Simulation summary

Q: What does r2SCAN+rVV10 give for the reaction SiH4(g) → SiH3* + H* (dissociative adsorption; SiH3 goes to the Al atom and H to the N atom) at two top atoms that surface each other across a trough (bare Al and bare N) on clean AlN(10-10) (1.23 nm² cell)?
A: The d_Si-Al (new bond, final state) is 2.52 angstrom and the d_H-N (new bond, final state) is 1.02 angstrom.